Crystal & Symmetry & Theory & Remark & Total magnetic moment per atom [μ_B/atom] \\
\hline
Fe$_2$EuLaO$_6$ & Pmn2$_1$ & r2SCAN+U & - & 0.60 \\
Rh$_{3}$B & P6$_{3}$22 & DFT-r2SCAN & - & 0.00 \\
Sc$_{5}$Ga$_{3}$ & P6$_{3}$/mcm & DFT-r2SCAN & - & 0.00 \\
NaCrF$_{6}$ & R-3 & DFT-r2SCAN & the magnetic order is undecided & 0.12 \\
double perovskite NaBa$_{2}$ReO$_{6}$ & - & DFT-PBE & - & 0.00 \\
LiNiCo$_{3}$S$_{4}$ & P-42m & DFT-r2SCAN & the magnetic order is undecided & 0.22 \\
VF3 & Imma & r2SCAN+U+rVV10 & - & 0.00 \\
SrH$_{2}$ & Fm-3m & HSEsol & - & 0.00 \\